Cu2PtRuO5 [P2/m]
functional: r2SCAN meta-GGA
volumetric mass density: 8.24 g/cc
energy above the convex hull of competing phases: 63 meV atom⁻¹
atomization energy per atom: 4.58 eV per atom
density of states at the Fermi energy: 0.22 per eV per atom

VCrGe2 [P21/m]
functional: r2SCAN meta-GGA
volumetric mass density: 6.63 g/cc
energy above the convex hull of competing phases: 112 meV atom⁻¹
atomization energy per atom: 4.04 eV per atom
density of states at the Fermi energy: 0.27 per eV per atom

(C6H16O3N2)Cl2·H2O [P1, No. 1]
functional: r²SCAN+rVV10
volumetric mass density: 1.49 g/cc
energy above the convex hull of competing phases: 107 meV atom⁻¹
atomization energy per atom: 4.08 eV per atom

Ta2Cr3C2 [I4/mmm, No. 139]
functional: r2SCAN meta-GGA
volumetric mass density: 10.40 g/cc
atomization energy per atom: 6.27 eV per atom
density of states at the Fermi energy: 0.297 per eV per atom